Simulation summary

Q: What does r2SCAN+rVV10 give for the reaction GeH3SiH3(g) + H* → SiH3* + GeH4(g) (exchange with a surface group; the molecule's Si atom gives one of its own H atoms to the leaving group, and takes the surface's) at a surface Si atom on H-covered Si(001)-2×1 (2.36 nm² cell)?
A: The Si-Si distance at the transition state (a bond that the reaction forms) is 3.24 Å, the Si-H distance at the transition state (a bond that the reaction forms) is 2.50 Å, the H-Ge distance at the transition state (a bond that the reaction forms) is 1.74 Å, the Si-Ge distance at the transition state (a bond that the reaction breaks) is 2.81 Å, the Si-H distance at the transition state (a bond that the reaction breaks, shorter of two) is 1.50 Å and the Si-H distance at the transition state (a bond that the reaction breaks, longer of two) is 1.61 Å.